Q: What does r²SCAN give for the coincidence interface of Ru(0001) with Ti-terminated TiN(111) (matched at 16:13 surface cells, rotated by 13.9°, TiN strained by 0.3% and 0.3%) (remark: an idealized interface)?
A: The shortest Ru-N distance across the interface is 3.45 Å and the shortest Ru-Ti distance across the interface is 2.41 Å.